First-principles data

compound	symmetry	case	method	remark	result
pristine C54-TiSi2(001)	-	tricarbonyl(trimethylenemethane)ruthenium adsorbed, A = 1.57 nm² per cell	RPBE//r2SCAN+rVV10	not checked against measurements; the slab has a lower form	energy of molecular adsorption, with negative values meaning bound -0.56 eV
clean tungsten (110) surface	-	inhibitor layer of butylphosphonic acid (bound by BuPO3H2 → PC4H10O3* + ½ H2), A = 1.48 nm² per cell	r2SCAN+rVV10	this method missed its lab check on layers' densities and losses	reaction energy per additional molecule on increasing the coverage from 0 to 0.7 nm⁻² -2.98 eV; reaction energy per additional molecule on increasing the coverage from 0.7 to 1.3 nm⁻² -3.01 eV; reaction energy per additional molecule on increasing the coverage from 1.3 to 2 nm⁻² -3.23 eV; reaction energy per additional molecule on increasing the coverage from 2 to 2.7 nm⁻² -3.07 eV; reaction energy per additional molecule on increasing the coverage from 2.7 to 3.4 nm⁻² -3.18 eV; reaction energy per additional molecule on increasing the coverage from 3.4 to 4 nm⁻² -3.24 eV
second intermediate in the aqueous cleavage of the Si-O bond of Si(OH)-O at a corner of the prism Si6O9, on the edge between its two triangles, whose other corners bear H (a cluster model of SiO2) by acid hydrolysis with H3O⁺	-	3 further explicit waters, etchant at 1 mol/L, associative path; at this point: adduct	B3LYP-D4/C-PCM	-	Si(central)–O(leaving) bond length 1.916 angstrom
zinc-blende GaSb	F-43m	H on Sb's site, in the growth that favours it most, with chemical potentials relative to the elements of -0.71 eV for H and -0.42 eV for Sb	r2SCAN+rVV10 with HSE06 band edges	an unsure finite-size correction; the defect may not keep this charge in a larger cell; not checked against measurements	formation energy at the VBM for charge state -3 5.49 eV
an O vacancy near the interface of amorphous ZrO2 on amorphous Al2O3	-	3.1 Å into the amorphous Al2O3 from interface 2, at a site bonded to 3 Al	HSE06	one site in one model; a metastable level; this method missed its lab check; includes rebonding	optical (vertical) transition level ε_opt(+1→0) with respect to the valence band maximum of amorphous ZrO2 5.24 eV; E_relax after vertical transition (+1 → 0) 1.57 eV; optical (vertical) transition level ε_opt(0→+1) with respect to the valence band maximum of amorphous ZrO2 1.99 eV; E_relax after vertical transition (0 → +1) 1.69 eV; offset ΔQ of the potential energy minima in the configuration coordinate diagram, +1/0 8.6 amu^½ Å
gas-phase reaction SiHMe3 + HF → SiHMe2F + CH4	-	-	r2SCAN-D4//PBE0-D3(BJ)	-	reaction enthalpy change, ΔH_rxn (298 K) -150.6 kJ mol⁻¹
CH2N/MoSi2(10-11) (hexagonal phase, Si termination)	-	-	rev-vdW-DF2	this method missed its lab check	formation energy taking CH4(g), NH3(g) and H2(g) as reference states 0.85 eV
Si(001)-(2×1) with all other surface sites capped by H	-	reaction Si2H5* + H* → SiH2* + SiH4(g) (elimination from an adsorbed fragment; the group's SiH3 leaves with the other site's H) at neighbouring atoms of two dimers in one row (Si-Si2H5 and Si-H), A = 2.36 nm² per surface cell	transition-state theory on r2SCAN+rVV10	not checked against measurements	log10(k/s⁻¹) at 400 °C -4.8; log10(k/s⁻¹) at 600 °C -0.5; log10(k/s⁻¹) at 800 °C 2.2; log10(k/s⁻¹) at 1000 °C 4.1
a-SiO2 at a surface coverage of 4.1 OH/nm²	-	reaction O-H* + SiH3(NiPr2) → O-SiH2(NiPr2)* + H2 (first ligand exchange), in-plane supercell area of 1.45 nm²	r2SCAN+rVV10	not checked against measurements; one patch of a glass that a learned potential made	pre-reaction adsorption energy (negative = energetically favorable) -0.95 eV; energy of reaction ΔEr (reactants and products both separated) -1.64 eV; reaction energy from separated reactants to separated products at the most favorable site found -1.76 eV; energy of the adsorbed products relative to the separated reactants, prior to desorption -1.44 eV
dicobalt hexacarbonyl tert-butylacetylene adsorbed on TiN(111), with a full layer of O in the places of the next N	-	coverage 0.68 per nm², intact	rev-vdW-DF2	not checked against measurements; an idealized termination	electronic adsorption energy ΔE_ads, exothermic negative -0.68 eV
amorphous In-Zn oxide (In:Zn = 5:1)	-	O atom (bonded to 3 In; 3.10 Å from the defect) at interstitial H (charge -1; as a hydroxyl; nearest metals In at 2.6 Å, In at 2.7 Å, In at 2.8 Å, In at 2.9 Å and In at 2.9 Å)	HSE06 on r2SCAN geometries	such values missed their lab check; a learned potential made the glass; it may ionize in a larger cell; metals trap two of the electrons, and in HSE06 such forms are almost never as stable as charge +1; includes a lasting rearrangement of the glass	¹⁷O quadrupolar coupling constant C_Q 4.19 MHz
second intermediate along the pathway by which NH3 breaks the Si–O bond of Si(OSiH3)2F-OSiH3 (a cluster representing SiO2) in water	-	3 further explicit waters, etchant at 1 mol/L, associative path; at this point: adduct	ωB97M-V/SMD//B3LYP-D4	-	Wiberg bond index (WBI) for the Si-O bond to the departing group 0.56; partial charge on the central Si from IAO population analysis 1.84 e; IAO partial charge of the leaving oxygen atom -0.99 e; Wiberg bond order of the new Si–N bond 0.44
clean, unfunctionalized surface of amorphous Al2O3	-	reaction [C4H12NSi]* + Hf(NMe2)4 → NMe2* + [C4H12NSi]Hf(NMe2)3* (Hf(NMe2)4 = tetrakis(dimethylamido)hafnium) at a full inhibitor layer of (dimethylamino)trimethylsilane (bound by SiMe3(NMe2) → SiC4H12N* + CH3*; 0.9 per nm²), 1.11 nm² surface unit cell, gas-phase pressure of 10 Pa	transition-state theory on optB88-vdW//r2SCAN+rVV10	not checked against measurements; a higher saddle may lie on the way; an unconfirmed saddle; one patch of a glass that a learned potential made; with estimated vibrations	Arrhenius activation energy referenced to the adsorbed state at 250 °C 1.18 eV; log10 of the forward rate constant from the adsorbed state (s⁻¹) at 250 °C -0.7; log10 of the rate constant of the reverse reaction in s⁻¹ at 250 °C 4.0; log10 of the forward rate per site in s⁻¹ at 250 °C, ignoring the reverse reaction -3.2
gaseous GaMe2(NC4H8)⁻	-	doublet, anion of: dimethyl(pyrrolidino)gallium	ωB97X-D3(BJ)	the ion is at best metastable	Hirshfeld charge on Ga 0.09 e; charge per CH3 ligand (Hirshfeld) -0.32 e; Hirshfeld charge on the pyrrolidino ligand -0.44 e; Hirshfeld Nα − Nβ for the Ga atom 0.69; unpaired spin population on each methyl ligand from Hirshfeld analysis 0.09; Hirshfeld spin population on the pyrrolidino ligand 0.12
gallium(III) nitride	-	nearest-neighbor B(Ga)–Vac(N) pair, net charge +1 e	r²SCAN	the vacancy's electrons may be shared out unevenly	q_Bader(N) averaged over 3 atoms 2.0 Å from the defect center -1.83 e; q_Bader(Ga) averaged over 3 atoms 2.6 Å from the defect center 1.21 e; q_Bader(N) averaged over 3 atoms 3.3 Å from the defect center -1.59 e; q_Bader(N) averaged over 2 atoms 3.4 Å from the defect center -1.59 e; q_Bader(Ga) averaged over 3 atoms 3.8 Å from the defect center 1.61 e; QTAIM charge of a single N atom 4.0 Å away from the defect centre -1.62 e
CCO adsorbed on the Ir(111) surface	-	-	r2SCAN+rVV10//rev-vdW-DF2	the same calculation in rev-vdW-DF2 missed its lab check	formation energy taking CH4(g), H2O(g) and H2(g) as reference states 3.04 eV
m-hafnium dioxide	-	nearest-neighbor C(O)–Vac(O) pair, charge +1, spin 1/2, on the O site with 4 Hf at a mean 2.20 Å and the O site with 3 Hf at a mean 2.08 Å, about C1 symmetry, nucleus: Hf with 6 O at 2.05 to 2.28 Å and 1 C at 2.37 Å, 2.37 Å from the atom with the most spin	DD-PBE0 on HSE06 geometries	this charge is never the stable one	site spin magnetisation (Voronoi-cell integration) 0.027 electrons
rutile (100) TiO2/SiO2 SL	-	2 and 2 cation planes in turn, stress-free, space group Pmn21, the ideal rutile cell's axes	PBEsol	not checked against measurements	a 4.445 angstrom; lattice constant b 4.375 angstrom; unit-cell dimension c 2.805 angstrom; V/f.u. 27.28 Å3
the gas-phase dissociation IrCl3Br → IrCl2Br + Cl	-	-	PBE0-D3(BJ)//ωB97X-D3(BJ)	not checked against measurements; a ground state's spin is unsure	BDE at 0 K 2.32 eV
neutral Ti atom interacting with a neutral Zn atom in vacuum	-	lowest electronic state found, head-on collision, vs. center-of-mass energy	scalar-relativistic ωB97M-V	not checked against measurements	r_min(E = 1000 eV) 0.521 angstrom; r_min(E = 3000 eV) 0.3592 angstrom
perovskite SrTiO3/CaTiO3 (111) superlattice	-	1/3 cation-layer repeat, stress σ = 0, SG P21, axes apc ≤ bpc ≤ cpc	LDA	not checked against measurements	a 3.783 angstrom; lattice constant b 3.795 angstrom; unit-cell dimension c 3.795 angstrom; V/f.u. 54.47 Å3; mean bridging-anion bond angle between neighbouring octahedra 156.4 degrees; greatest deviation of any interaxial angle from 90° 0.7 degrees
Cu	Fm-3m	Ir migration by the vacancy mechanism, on Cu's site, paired with a vacancy of Cu	PBEsol on r2SCAN geometries	the same calculation in r2SCAN missed its lab check on differences between solutes	Ea for diffusion, equilibrium cv 2.77 eV; Ea for diffusion at constant cv 1.52 eV
tetragonal YRh2Si2	I4/mmm	r2SCAN-optimized geometry	LAK + Boltzmann transport with a constant mean free path	the same calculation in r2SCAN missed its lab check	apparent carrier concentration from the magnitude of the mean Hall coefficient at 295 K 1.48 ×10²² cm⁻³; Hall mobility μH at 295 K per nanometer of mean free path 2.66 cm²/Vs
monoclinic gallia	-	Cl(O) center, net charge +1, at the O lattice position having 3 Ga atoms 1.84 to 1.94 Å away	r²SCAN	such values missed their lab check	O 1s binding-energy shift from the defect-free crystal in the initial-state approximation (average of 2 atoms 2.8 Å from the defect center) 0.23 eV; oxygen 1s initial-state chemical shift in binding energy, referenced to the perfect lattice and averaged over the 2 atoms in the lower-valued of 2 distinct sets lying 2.9 Å from the centre of the defect 0.38 eV; initial-state O 1s core-level shift (CLS, binding-energy scale) from pristine bulk for one atom in the shell 2.9 Å from the defect center, higher in value of the shell's 2 site classes 0.64 eV; oxygen 1s initial-state core-level shift (CLS) in binding energy with respect to the pristine crystal, for the one atom with the lower value among 2 inequivalent types 3.0 Å from the center of the defect 0.50 eV; initial-state ΔEB(O 1s) w.r.t. perfect crystal (avg. of 2 atoms at r = 3.0 Å from defect center, higher-valued of 2 site types at this r) 0.56 eV; oxygen 1s initial-state chemical shift in binding energy, referenced to the perfect lattice and averaged over the 2 atoms in the lower-valued of 2 distinct sets lying 3.1 Å from the centre of the defect 0.36 eV
a-InGaZnO4 (low density, 5.53 g/cc)	-	In atom (bonded to 6 O at 2.08 to 2.49 Å), pristine structure from quench run 1	HSE06 on r2SCAN geometries	such values missed their lab check, which had only other elements; a learned potential made the glass; the sign means little, as η is near 1	¹¹⁵In nuclear quadrupole coupling constant (C_Q) -147 MHz
disordered RuO2 layer on Ru(0001), with 3.8 OH per nm² (a model of ruthenium's native oxide)	-	reaction O-H* + Ru(EtCp)2 → O-Ru(EtCp)* + EtCpH (Ru(EtCp)2 = bis(ethylcyclopentadienyl)ruthenium) at a full inhibitor layer of (dimethylamino)trimethylsilane (bound by SiMe3(NMe2) + H* → SiC3H9* + C2H7N; 2.5 per nm²), less one molecule per cell,, 1.57 nm² cell	rev-vdW-DF2//r2SCAN+rVV10	not checked against measurements; its electronic state is in doubt; one patch of a glass that a learned potential made	reaction energy with the products still adsorbed, referenced to the separated reactants 1.16 eV
splitting of an adsorbed O2 molecule into 2 O adatoms on Rh(211)	-	-	r2SCAN+rVV10//rev-vdW-DF2	not checked against measurements; the slab's lower magnetic state isn't used	reaction energy with each species adsorbed separately -2.60 eV
cubic boron monoarsenide	F-43m	C(As) center, net charge -1 e	HSE06	from a small supercell, whose images affect the defect strongly	on-site IFC of C (isotropic) 20.4 eV/Å²
a free-standing (-111) film of 6 cation layers cut from monoclinic (P21/c) HfO2	-	bare, doped with 2 Sc for Hf and 1 O vacancy per 44 Å² cell, dopants in the middle layers	LDA on r2SCAN+rVV10 geometries	not checked against measurements	solution energy (taking up bixbyite Sc2O3 and giving off monoclinic HfO2) 0.807 eV per Sc; magnitude of the change in the vacuum-level step ΔE_vac due to doping 0.12 eV
gas-phase reaction Al(CH2CHCH2)(CH3)2 → Al(CH3) + CH3CH2CHCH2	-	-	RPBE//PBE0-D3(BJ)	not checked against measurements	molar enthalpy of reaction at 298 K 142.4 kJ mol⁻¹
cubic zinc(II) selenide	F-43m	Fe_Zn at the (111) CTB, rotation-type twin, total supercell charge +1	r²SCAN	-	Bader charge of Fe at the site nearest the fault plane 1.12 e; nearest-neighbour distance of Fe at the site closest to the fault plane 2.415 angstrom; net atomic charge of Fe from Bader analysis, far from the fault 1.12 e; nearest-neighbor distance of Fe far from the fault 2.417 angstrom
β-Si3N4(0001) with a mixed termination of 6.0 OH nm⁻² and 6.0 NH nm⁻²	-	etch step (*N)2(*NH)SiF + HF(g) + NH3(g) → (*N)(*NH)SiF2 + *NH + NH3(g) (HF breaking the Si-N back bond (to *N), with NH3 as the proton's relay), simulation cell of 1.50 nm²	rev-vdW-DF2//r2SCAN+rVV10	not checked against measurements; the surface is metastable, as it has a lower form	E_coads (both molecules before reaction, negative when bound) -1.33 eV; energy of reaction for infinitely separated reactants and products 0.09 eV; reaction energy from separated reactants to separated products at the most favorable site found -0.14 eV; ΔE (separated reactants → adsorbed products) -0.35 eV